Computed values

a-SiO2 (1.4 free OH nm⁻²), etch step (*O)3Si(OH) + H2O(g) + H2O(g) → (*O)2Si(OH)2 + *OH + H2O(g) (H2O breaking the Si-O back bond, with a second H2O as the proton's relay), reaction site: Si, initial bonds to O: 1.62, 1.64, 1.64 and 1.66 Å, bond broken: 1.66 Å, cell area: 1.45 nm² | r2SCAN+rVV10 (remark: one patch of a glass that a learned potential made; one site of one small amorphous model; the surface is metastable, as it has a lower form; so low a frequency is only rough) | lower bound on the transition state's imaginary frequency 149 cm-1